the reaction CH3C(O)2CHCO* → CH3C(CH)(O)O* + CO* on Ir(100); harmonic transition-state theory on optB88-vdW//rev-vdW-DF2 (remark: the same calculation in rev-vdW-DF2 missed its lab check on barriers); log10 of the forward rate coefficient in s⁻¹ at 200 °C: 6.3; log10 of the forward rate coefficient in s⁻¹ at 300 °C: 7.7; log10 of the forward rate coefficient in s⁻¹ at 400 °C: 8.6; log10 of the reverse rate constant in s⁻¹ at 300 °C, per site at unit coverages: 0.4
the reaction CHCHCHCCHCH* + O* → CHCHCCHCCH* + OH* on Rh(100); harmonic transition-state theory on RPBE//rev-vdW-DF2; log10 of the site-normalized forward rate constant in s⁻¹ at unit coverages, 200 °C: -3.4; log10 of the site-normalized forward rate constant in s⁻¹ at unit coverages, 300 °C: -0.5; log10 of the site-normalized forward rate constant in s⁻¹ at unit coverages, 400 °C: 1.5; log10 of the reverse rate constant in s⁻¹ at 300 °C, per site at unit coverages: -3.1
dissociation of adsorbed (CH₃)₂NNH₂ into adsorbed N(CH₃)₂ and adsorbed NH₂ on Ru(0001) bearing 0.6 p-cymene molecules per nm², 1.59 nm² cell, cymene: p-cymene; harmonic transition-state theory on RPBE//rev-vdW-DF2 (remark: may be too fast, as any rise to the separated fragments isn't counted); log10 of the forward rate coefficient in s⁻¹ at 200 °C: 11.1; log10 of the forward rate coefficient in s⁻¹ at 300 °C: 11.5; log10 of the forward rate coefficient in s⁻¹ at 400 °C: 11.8